Calculated properties

monoclinic RbCs3TeSSe4 in Cm; MACE-MPA-0 (machine-learned potential); volume 41 Å^3/atom
FeCo4PdPt5Cu in Pm; DFT (PBEsol); volume 13 Å^3/atom
tetragonal Al5Ni2Nb in I4/mmm; DFT (PBEsol); volume 14 Å^3/atom
orthorhombic VTi2Si3 in Amm2; DFT (PBEsol); volume 14 Å^3/atom